Simulation summary

Within r2SCAN meta-GGA, orthorhombic La4RhPt3 in Pmm2, No. 25 is found to have a free-carrier plasma energy without interband screening of 4.49 eV, an unscreened plasma energy (minimum over polarisation directions) of 3.62 eV, an energy of the lowest-lying plasmon of 11.01 eV, a solar-weighted absorptance of an optically thick sample of 46 %, a visible transmittance T_vis at a film thickness of 10 nm of 25 % and a spectral width of the indefinite-permittivity range of 0.00 eV.